First-principles data

Compound  Case  Theory  Remark  Adsorption energy E_ads (negative = exothermic) [eV]
GaCl3/α-cristobalite SiO2(101), single-silanol density 4.9 nm⁻²  undissociated, 0.61 molecules/nm²  ωB97M-V//r2SCAN+rVV10  the same calculation in r2SCAN+rVV10 missed its lab check; counts from the monomer, though the vapour can be largely dimers  -1.27
Ta(OEt)5 adsorbed on hydroxylated α-Al2O3(0001), with 15.3 bridging OH per nm²  undissociated, 0.73 molecules/nm²  RPBE-D3//r2SCAN+rVV10  not checked against measurements; counts from the monomer, though the vapour can be largely dimers  -1.92
SiH4 on 1 ML CH3-capped Si(111) (one CH3 atop each top Si)  undissociated, 0.87 molecules/nm²  RPA+rSE@PBEsol//r2SCAN+rVV10  not checked against measurements  -0.13